Simulation summary

According to DFT-r2SCAN, a vacant oxygen site next to oxygen-site sulfur (Va_O–S_O) in monoclinic hafnium oxide [P21/c, No. 14] (remark: S_O–v_O(+8) is lower with its parts further apart; S_O–v_O(+8) has rearranged away from the named sites; S_O–v_O(+8) may not be converged; the host may rearrange around S_O–v_O(+8); the host may rearrange around S_O(+6); S_O(+6) may not be converged; a level of S_O–v_O may be missing) has a pairing energy for (S_O–Va_O)^+8 formed from S_O^+6 + Va_O^+2 (positive if bound) of -1.73 eV.